Crystal, Symmetry, Theory, Remark, Energy of mixing from InN and NbN in the Fm-3m structure [meV/atom]
NbInN2, P4/mmm, DFT (PBEsol), doubtful: the cell and its end members may not have kept one structure, 290.4